{"compound": "cubic Ti-Pt-Sn compound Ti6PtSn", "space_group": "No. 200", "system": "Zn_Pt, sublattice concentration 1/4", "method": "rev-vdW-DF2", "N(E) within ~0.4 eV of E_F [states/eV per atom]": 1.169}
{"compound": "TaNb2Ru5", "space_group": "Pbam", "system": "Zr substituting for Ta, 1 in 4", "method": "HSEsol", "N(E) within ~0.4 eV of E_F [states/eV per atom]": 0.351}
{"compound": "U2Fe2Sn", "space_group": "P4/mbm", "system": "In substituting for Sn, 25% In", "method": "HSE06", "remark": "doubtful: the average over energy may be far from the value at the Fermi level itself, and can even change the other way", "N(E) within ~0.4 eV of E_F [states/eV per atom]": 0.578}
{"compound": "Ta3Ru4Al", "space_group": "P4/mmm", "system": "Si substituting for Al, 1 in 4", "method": "HSE06", "N(E) within ~0.4 eV of E_F [states/eV per atom]": 0.341}
{"compound": "tetragonal Sc-Zr-Al compound ScZr12Al3", "space_group": "No. 123", "system": "neutral V_Al (site 2 of 2), 32-atom supercell", "method": "HSE06", "N(E) within ~0.4 eV of E_F [states/eV per atom]": 0.855}
{"compound": "Ca3Cu2Zn2Sb4", "space_group": "P-3m1", "system": "neutral Zn-on-Sb antisite (4-fold site), 44-atom cell", "method": "r2SCAN+D3(BJ)", "N(E) within ~0.4 eV of E_F [states/eV per atom]": 0.164}
{"compound": "tetragonal Ti-Nb-Mo-Co compound TiNb2Mo2Co", "space_group": "No. 139", "method": "HISS", "N(E) within ~0.4 eV of E_F [states/eV per atom]": 0.588}
{"compound": "MoSi2-type Ti2Pd", "space_group": "No. 139", "system": "Sc_Ti, sublattice concentration 1/18", "method": "HSE06", "N(E) within ~0.4 eV of E_F [states/eV per atom]": 0.523}
{"compound": "rhombohedral Co-Ni-Cu compound Co4NiCu3", "space_group": "No. 166", "system": "Fe_Co (next to 6 Co and 6 Cu), sublattice concentration 1/16", "method": "BLYP", "N(E) within ~0.4 eV of E_F [states/eV per atom]": 1.081, "electron spin polarization in an energy window around E_F [%]": -63.89, "total magnetic moment per cell [μ_B]": 26.77, "maximum site-projected spin moment [μ_B]": 2.533}
{"compound": "tetragonal chromium iron aluminum carbide (CrFe2AlC)", "space_group": "No. 123", "system": "Mn_Fe, sublattice concentration 1/12", "method": "r2SCAN+rVV10", "N(E) within ~0.4 eV of E_F [states/eV per atom]": 0.654, "electron spin polarization in an energy window around E_F [%]": -33.65, "total magnetic moment per cell [μ_B]": 36.28, "maximum site-projected spin moment [μ_B]": 2.810}
{"compound": "tetragonal W-Pt-Cu compound WPtCu", "space_group": "No. 129", "method": "HSE06", "N(E) within ~0.4 eV of E_F [states/eV per atom]": 0.292}
{"compound": "orthorhombic hafnium niobium molybdenum nitride (HfNb6MoN8)", "space_group": "No. 25", "system": "vanadium incorporated on the Nb sublattice (site 3 of 6), sublattice concentration 1/12", "method": "r2SCAN+SOC", "N(E) within ~0.4 eV of E_F [states/eV per atom]": 0.249}
{"compound": "Ba3LaTe4", "space_group": "Cmmm", "method": "r2SCAN+D3(BJ)-ATM+SOC", "N(E) within ~0.4 eV of E_F [states/eV per atom]": 0.420}
{"compound": "tetragonal lanthanum scandium platinum silicide (La2ScPt3Si4)", "space_group": "No. 115", "system": "neutral Sc_Pt (4-fold site), 30-atom supercell", "method": "HSE12", "N(E) within ~0.4 eV of E_F [states/eV per atom]": 0.245}
{"compound": "rhombohedral VZrCN", "space_group": "No. 166", "system": "Ti_V, sublattice concentration 1/8", "method": "LDA", "N(E) within ~0.4 eV of E_F [states/eV per atom]": 0.422}
{"compound": "tetragonal scandium titanium platinum nitride (ScTi2PtN)", "space_group": "No. 140", "system": "neutral V_Ti, 30-atom supercell", "method": "r²SCAN", "N(E) within ~0.4 eV of E_F [states/eV per atom]": 0.633}
{"compound": "β-Ti3Au", "system": "W_Au, sublattice concentration 1/8", "method": "r2SCAN+SOC", "N(E) within ~0.4 eV of E_F [states/eV per atom]": 1.129}
{"compound": "monoclinic Au-Ag compound Au2Ag3", "space_group": "No. 12", "method": "HSEsol", "N(E) within ~0.4 eV of E_F [states/eV per atom]": 0.217}
{"compound": "tetragonal yttrium silicide (YSi3)", "space_group": "No. 139", "system": "Ti_Y (site 2 of 2), 25% Ti doping", "method": "r²SCAN", "N(E) within ~0.4 eV of E_F [states/eV per atom]": 0.431}
{"compound": "A15 W3Si", "space_group": "No. 223", "system": "Al_Si, sublattice concentration 1/8", "method": "HSE06", "N(E) within ~0.4 eV of E_F [states/eV per atom]": 0.352}
{"compound": "tetragonal La2AsTe", "space_group": "No. 123", "method": "PBEsol", "N(E) within ~0.4 eV of E_F [states/eV per atom]": 0.467}
{"compound": "HfZr4Ag", "space_group": "P4/mmm", "system": "neutral Hf vacancy, 24-atom cell", "method": "r2SCAN+rVV10+SOC", "N(E) within ~0.4 eV of E_F [states/eV per atom]": 1.053}
{"compound": "trigonal hafnium titanium germanide (HfTi9Ge6)", "space_group": "No. 149", "system": "C_Ge, sublattice concentration 1/12", "method": "r2SCAN+SOC", "N(E) within ~0.4 eV of E_F [states/eV per atom]": 0.681}
{"compound": "Zr4InN3", "space_group": "P63/mmc", "system": "C substituting for N (site 2 of 2), 1 in 18", "method": "HSE06", "N(E) within ~0.4 eV of E_F [states/eV per atom]": 0.215}
{"compound": "tetragonal La8SiGe5", "space_group": "No. 82", "system": "As_Ge (site 2 of 2), sublattice concentration 1/10", "method": "HSE06", "N(E) within ~0.4 eV of E_F [states/eV per atom]": 0.485}
{"compound": "rhombohedral Ba-Ag-Zn compound BaAgZn2", "space_group": "No. 166", "system": "neutral Zn_Ag, 32-atom supercell", "method": "r²SCAN", "N(E) within ~0.4 eV of E_F [states/eV per atom]": 0.625}
{"compound": "hexagonal niobium sulfide (Nb3S4)", "space_group": "No. 176", "system": "C_S (6-fold site), sublattice concentration 1/16", "method": "PBEsol", "N(E) within ~0.4 eV of E_F [states/eV per atom]": 0.401}
{"compound": "Mg7Sn", "space_group": "I4/mmm", "system": "In substituting for Sn, 1 in 9", "method": "PBEsol", "N(E) within ~0.4 eV of E_F [states/eV per atom]": 0.396}
{"compound": "orthorhombic nickel zinc silicide (Ni8ZnSi2)", "space_group": "No. 71", "method": "r²SCAN", "N(E) within ~0.4 eV of E_F [states/eV per atom]": 0.779}
{"compound": "cubic Pt-Cu compound Pt7Cu", "space_group": "No. 225", "method": "LDA", "N(E) within ~0.4 eV of E_F [states/eV per atom]": 1.182}
{"compound": "MoNi2Si2", "space_group": "P4/mbm", "system": "As substituting for Si, 1 in 12", "method": "PBEsol", "N(E) within ~0.4 eV of E_F [states/eV per atom]": 0.303}
{"compound": "L12 MnPt3", "space_group": "Pm-3m", "method": "r²SCAN", "N(E) within ~0.4 eV of E_F [states/eV per atom]": 0.686, "electron spin polarization in an energy window around E_F [%]": 17.20, "maximum site-projected spin moment [μ_B]": 4.132, "expt.": "ordered moment = 3.6 μB (Cu3Au type, for Mn, 77 K, atomically ordered)"}